Computed values

When the reaction Si-O + H2O → Si-OH + H-O of one molecule with one Si-O bond in P-doped silica glass (PSG, atomic P/Si = 1/8, Si32P4O74 supercell) (at one 1.65 Å bond picked for a low product, with the attacked Si bonded to 4 O, and the leaving O to 1 P and 1 Si at an angle of 130° to the bond) is calculated with r2SCAN+rVV10 (remark: not checked against measurements; the glass is a bond-switching model), the energy of the pre-reaction complex relative to the gas-phase molecule and the bare glass is -0.45 eV. We ran r2SCAN+rVV10 on the reaction Si-N + HF → Si-F + H-N of one molecule with one Si-N bond in hydrogenated amorphous silicon carbonitride (a-SiCN:H, 39 at.% H, Si36N22C28H54 cell) (at one 1.77 Å bond picked as typical, with the attacked Si bonded to 1 N and 3 C, and the leaving N to 3 Si at angles of 113° and 119° to the bond) (remark: not checked against measurements; the glass is a bond-switching model) and found that its energy of the pre-reaction complex relative to the gas-phase molecule and the bare glass is -0.61 eV. We ran r2SCAN on r2SCAN+rVV10 geometries on the reaction Si-O + HF → Si-F + H-O of one molecule with one Si-O bond in borosilicate glass with four B to 15 Si (modelled as Si30B8O72) (at one 1.62 Å bond picked for a low transition state, with the attacked Si bonded to 4 O, and the leaving O to 2 Si at an angle of 130° to the bond) (remark: not checked against measurements; the glass is a bond-switching model) and found that its energy of the pre-reaction complex relative to the gas-phase molecule and the bare glass is -0.35 eV. We ran r2SCAN+rVV10 on the reaction Si-C + H2 → Si-H + H-C of one molecule with one Si-C bond in amorphous silicon oxycarbide with 9% C and no H (modelled as Si42C10O64) (at one 1.89 Å bond picked as typical, with the attacked Si bonded to 3 O and 1 C, and the leaving C to 4 Si at angles of 107°, 114° and 117° to the bond) (remark: not checked against measurements; the glass is a bond-switching model) and found that its energy of the pre-reaction complex relative to the gas-phase molecule and the bare glass is -0.13 eV. When the reaction Si-CH3 + HF → Si-F + CH4 of one molecule with one Si-CH3 bond in porous methylated silica glass (SiCOH) containing two CH3 groups per three Si (modeled by Si27C18O45H54) (at one 1.84 Å bond picked as typical, with the attacked Si bonded to 3 O and 1 C, and the leaving C to 3 H and 1 Si at angles of 111°, 111° and 111° to the bond) is calculated with r2SCAN on r2SCAN+rVV10 geometries (remark: not checked against measurements; the glass is a bond-switching model), the energy of the pre-reaction complex relative to the gas-phase molecule and the bare glass is -0.20 eV. When the reaction B-O + NH3 → B-NH2 + H-O of one molecule with one B-O bond in borophosphosilicate glass with three B and two P to 14 Si (modelled as Si28B6P4O75) (at one 1.36 Å bond picked as typical, with the attacked B bonded to 3 O, and the leaving O to 1 B and 1 Si at an angle of 127° to the bond) is calculated with r2SCAN on r2SCAN+rVV10 geometries (remark: not checked against measurements; the glass is a bond-switching model), the energy of the pre-reaction complex relative to the gas-phase molecule and the bare glass is -0.56 eV. When the reaction Si-CH3 + HF → Si-F + CH4 of one molecule with one Si-CH3 bond in hydrogenated amorphous silicon carbide (SiC:H) with 42% H (modelled as Si40C44H60) (at one 1.88 Å bond picked as typical, with the attacked Si bonded to 1 H and 3 C, and the leaving C to 3 H and 1 Si at angles of 109°, 111° and 115° to the bond) is calculated with r2SCAN+rVV10 (remark: not checked against measurements; the glass is a bond-switching model), the energy of the pre-reaction complex relative to the gas-phase molecule and the bare glass is 0.12 eV. We ran PBE0-D3(BJ) on r2SCAN+rVV10 geometries on the reaction Si-N + H2 → Si-H + H-N of one molecule with one Si-N bond in a-SiBCN containing 8 at.% H (Si28B24N54C8H10 cell) (at one 1.86 Å bond picked for a low transition state, with the attacked Si bonded to 3 N and 1 C, and the leaving N to 3 Si at angles of 107° and 119° to the bond) (remark: not checked against measurements; the glass is a bond-switching model; this glass's gap and easiest reactions may be those of defects) and found that its energy of the pre-reaction complex relative to the gas-phase molecule and the bare glass is -0.05 eV. We ran PBE0-D3(BJ) on r2SCAN+rVV10 geometries on the reaction Si-N + HBr → Si-Br + H-N of one molecule with one Si-N bond in a-Si2N2O (at one 1.73 Å bond picked for a low transition state, with the attacked Si bonded to 1 O and 3 N, and the leaving N to 3 Si at angles of 93° and 156° to the bond) (remark: not checked against measurements; a learned potential made the glass) and found that its energy of the pre-reaction complex relative to the gas-phase molecule and the bare glass is 0.44 eV. When the reaction Si-O + H2O → Si-OH + H-O of one molecule with one Si-O bond in amorphous SiOₓ with x = 1.75 (modelled as Si40O70) (at one 1.64 Å bond picked for a low transition state and for a low product, with the attacked Si bonded to 3 O and 1 Si, and the leaving O to 2 Si at an angle of 139° to the bond) is calculated with r2SCAN+rVV10 (remark: not checked against measurements; the glass is a bond-switching model), the energy of the pre-reaction complex relative to the gas-phase molecule and the bare glass is -0.43 eV. We ran rev-vdW-DF2 on r2SCAN+rVV10 geometries on the reaction Si-O + H2O → Si-OH + H-O of one molecule with one Si-O bond in amorphous SiO2 with one OH group per six Si atoms (Si36O75H6 model) (at one 1.64 Å bond picked for a low transition state, with the attacked Si bonded to 4 O, and the leaving O to 2 Si at an angle of 120° to the bond) (remark: not checked against measurements; the glass is a bond-switching model) and found that its energy of the pre-reaction complex relative to the gas-phase molecule and the bare glass is -0.51 eV. We ran PBE0-D3(BJ) on r2SCAN+rVV10 geometries on the reaction Si-O + HCl → Si-Cl + H-O of one molecule with one Si-O bond in amorphous organosilicate dielectric (SiCOH) containing one -CH3 group per silicon atom (simulated as Si22C22O33H66) (at one 1.63 Å bond picked as typical, with the attacked Si bonded to 3 O and 1 C, and the leaving O to 2 Si at an angle of 133° to the bond) (remark: not checked against measurements; the glass is a bond-switching model) and found that its energy of the pre-reaction complex relative to the gas-phase molecule and the bare glass is -0.01 eV. When the reaction Si-C + HF → Si-F + H-C of one molecule with one Si-C bond in a-SiOCN containing 11 at.% H (Si40O40N18C10H14 cell) (at one 1.86 Å bond picked as typical, with the attacked Si bonded to 2 O, 1 N and 1 C, and the leaving C to 2 H and 2 Si at angles of 109°, 110° and 112° to the bond) is calculated with r2SCAN on r2SCAN+rVV10 geometries (remark: not checked against measurements; the glass is a bond-switching model), the energy of the pre-reaction complex relative to the gas-phase molecule and the bare glass is -0.07 eV. We ran rev-vdW-DF2 on r2SCAN+rVV10 geometries on the reaction Ta-O + NH3 → Ta-NH2 + H-O of one molecule with one Ta-O bond in a-Ta2O5 (at one 2.07 Å bond picked as typical, with the attacked Ta bonded to 6 O, and the leaving O to 3 Ta at angles of 106° and 106° to the bond) (remark: not checked against measurements; a learned potential made the glass; other bonds change too; the search is unsure in glasses with a metal) and found that its energy of the pre-reaction complex relative to the gas-phase molecule and the bare glass is 0.57 eV. We ran rev-vdW-DF2 on r2SCAN+rVV10 geometries on the reaction Si-O + NH3 → Si-NH2 + H-O of one molecule with one Si-O bond in amorphous SiO2 of ordinary density, built by bond switching (at one 1.61 Å bond picked as typical, with the attacked Si bonded to 4 O, and the leaving O to 2 Si at an angle of 132° to the bond) (remark: not checked against measurements; the glass is a bond-switching model) and found that its energy of the pre-reaction complex relative to the gas-phase molecule and the bare glass is -0.18 eV. We ran rev-vdW-DF2 on r2SCAN+rVV10 geometries on the reaction Al-N + H2 → Al-H + H-N of one molecule with one Al-N bond in a-AlN (at one 1.97 Å bond picked as typical, with the attacked Al bonded to 4 N, and the leaving N to 4 Al at angles of 89°, 107° and 112° to the bond) (remark: not checked against measurements; a learned potential made the glass; the search is unsure in glasses with a metal) and found that its energy of the pre-reaction complex relative to the gas-phase molecule and the bare glass is 1.28 eV. When the reaction Si-C + HCl → Si-Cl + H-C of one molecule with one Si-C bond in organosilicate glass (SiCOH) with CH2 as a quarter of its bridges (modelled as Si32C16O48H32) (at one 1.84 Å bond picked as typical, with the attacked Si bonded to 3 O and 1 C, and the leaving C to 2 H and 2 Si at angles of 105°, 106° and 132° to the bond) is calculated with r2SCAN on r2SCAN+rVV10 geometries (remark: not checked against measurements; the glass is a bond-switching model), the energy of the pre-reaction complex relative to the gas-phase molecule and the bare glass is -0.17 eV. When the reaction Si-O + NH3 → Si-NH2 + H-O of one molecule with one Si-O bond in a-MgSiO3 (at one 1.56 Å bond picked for a low transition state and for a low product, with the attacked Si bonded to 4 O, and the leaving O to 1 Si and 1 Mg at an angle of 135° to the bond) is calculated with r2SCAN on r2SCAN+rVV10 geometries (remark: not checked against measurements; a learned potential made the glass; other bonds change too; the search is unsure in glasses with a metal), the energy of the pre-reaction complex relative to the gas-phase molecule and the bare glass is -0.94 eV. We ran r2SCAN+rVV10 on the reaction Al-O + H2O → Al-OH + H-O of one molecule with one Al-O bond in a-Al3O3N (at one 1.72 Å bond picked as typical, with the attacked Al bonded to 3 O and 1 N, and the leaving O to 3 Al at angles of 109° and 144° to the bond) (remark: not checked against measurements; a learned potential made the glass; other bonds change too; the search is unsure in glasses with a metal; includes a lasting rearrangement of the glass) and found that its energy of the pre-reaction complex relative to the gas-phase molecule and the bare glass is 1.14 eV. When the reaction Si-F + H2 → Si-H + HF of one molecule with one Si-F bond in amorphous fluorinated silicon oxide (SiOF) with 7 at.% fluorine (simulation cell Si36F8O68) (at one 1.58 Å bond picked for a low product, with the attacked Si bonded to 1 F and 3 O, and the leaving F to 1 Si) is calculated with rev-vdW-DF2 on r2SCAN+rVV10 geometries (remark: not checked against measurements; the glass is a bond-switching model), the energy of the pre-reaction complex relative to the gas-phase molecule and the bare glass is 0.11 eV. When the reaction C=C + HF → C(F)-CH of one molecule with one C=C bond in a-C:H with 36 at.% H (modeled as C96H54) (at one 1.32 Å bond picked as typical, with the attacked C bonded to 3 C, and the double bond's other C to 3 C at angles of 116° and 126° to the bond) is calculated with r2SCAN on r2SCAN+rVV10 geometries (remark: not checked against measurements; the glass is a bond-switching model), the energy of the pre-reaction complex relative to the gas-phase molecule and the bare glass is -0.40 eV. When the reaction Si-N + HF → Si-F + H-N of one molecule with one Si-N bond in hydrogenated silicon-rich silicon nitride (SRN, a-SiN:H, H atomic fraction 13%) represented by Si52N56H16 (at one 1.75 Å bond picked as typical, with the attacked Si bonded to 4 N, and the leaving N to 3 Si at angles of 118° and 127° to the bond) is calculated with PBE0-D3(BJ) on r2SCAN+rVV10 geometries (remark: not checked against measurements; the glass is a bond-switching model), the energy of the pre-reaction complex relative to the gas-phase molecule and the bare glass is -0.56 eV. When the reaction Hf-O + H2 → Hf-H + H-O of one molecule with one Hf-O bond in a-HfSiO4 (at one 2.1 Å bond picked for a low transition state, with the attacked Hf bonded to 5 O, and the leaving O to 3 Hf at angles of 97° and 108° to the bond) is calculated with r2SCAN+rVV10 (remark: not checked against measurements; a learned potential made the glass; the search is unsure in glasses with a metal), the energy of the pre-reaction complex relative to the gas-phase molecule and the bare glass is -0.06 eV. We ran r2SCAN+rVV10 on the reaction Hf-O + H2O → Hf-OH + H-O of one molecule with one Hf-O bond in amorphous Hf2Si2O5N2 (at one 2.21 Å bond picked for a low transition state, with the attacked Hf bonded to 6 O, and the leaving O to 3 Hf at angles of 99° and 137° to the bond) (remark: not checked against measurements; a learned potential made the glass; other bonds change too; the search is unsure in glasses with a metal) and found that its energy of the pre-reaction complex relative to the gas-phase molecule and the bare glass is -1.84 eV.